Computed values

## clean Rh(111), surface Rh atom (bonded to 9 Rh, and to Al of the adsorbate; level with the adsorbate-free surface's top heavy atom) beside intact adsorbed AlMe3, at a coverage of 1.01/nm²
r2SCAN ΔSCF on r2SCAN+rVV10 geometries results
remark: its lab check passed, but had no case like this
binding energy of the Rh 3d5/2 photoemission line (zero at the Fermi level, calibrated using one measured line): 306.82 eV
binding energy offset of the rhodium 3d5/2 photoemission peak from the substrate's own peak: -0.40 eV
Rh 3d5/2 XPS shift due to initial-state effects, measured from the substrate's own peak: -0.54 eV
final-state component of the Rh 3d5/2 CLS (referenced to the substrate line): 0.14 eV